Simulation summary

According to HSE06-D3(BJ)//r2SCAN+rVV10 with a ωB97M-V cluster correction, the etch step (*Si)2(*SiCl)SiCl + Br2(g) → (*Si)2SiBrCl + *SiBrCl (Br2 breaking the Si-Si dimer bond) on Si(100)(2×1) with two Cl atoms per dimer (one on each Si) (simulation cell of 1.18 nm²) (remark: r2SCAN+rVV10 missed its lab check on barriers; a ligand bridges two atoms, which the equation doesn't show; a lower path may exist) has a back-reaction barrier of 1.37 eV.